* (2×2)-O/Ru(0001) (0.25 ML, hcp hollow), surface Ru atom (bonded to O and 9 Ru, and to 2 C of the adsorbate; 0.9 Å below the adsorbate-free surface's top heavy atom; one of 2 alike) beside the adsorbed product of the step Ru(EtCp)2 → Ru(EtCp)* + EtCp*, adsorbate coverage of 0.99 per nm²: r2SCAN on r2SCAN+rVV10 geometries (remark: the product may have lower forms) Bader effective charge of ruthenium in the ground state 0.29 e, Bader charge of Ru with the core hole (hole charge included) -0.03 e